[MACE-MPA-0 (machine-learned potential)] Cu2SO, sheet (remark: doubtful: the cell and its end members may not have kept one structure): ΔE_mix vs. isostructural 2D CuO and 2D CuS = 142.4 meV/atom